Computed values

| compound | system | method | net spin on all the B atoms [electrons] | net spin on all the H atoms [electrons] | net spin on all the N atoms [electrons] |
|---|---|---|---|---|---|
| h-boron nitride | boron-hydrogen pair (B_N–H_i), at the measured lattice, charge 0, spin 1/2, about Cs symmetry | DD-PBE0 on HSE06 geometries | 0.74 | 0.08 | 0.18 |